{"compound": "face-centered cubic Al(111)/rhombohedral CdCl2(0001) junction", "method": "r²SCAN+rVV10", "shortest nearest-neighbor distance across the interface [Å]": 3.51, "interface dipole (ID) [eV]": 0.0350}
{"compound": "tetragonal MoO2(101)/cubic AlP(110) junction", "method": "r²SCAN+rVV10", "shortest nearest-neighbor distance across the interface [Å]": 1.76, "interface dipole (ID) [eV]": -1.51}